DFT results

Compound  Space group  Case  Functional  Result
In2GaAlO6  Cm  -3.6% (100) biaxial strain, out-of-plane dimension fixed  SevenNet-l3i5 (machine-learned potential)  strain-induced change in total energy 31.09 meV/atom; mean biaxial stress (tension positive) -12.03 GPa
La2Al3In  Pmm2  -  DFT (PBE)  average volume per atom 25.5 Å³ per atom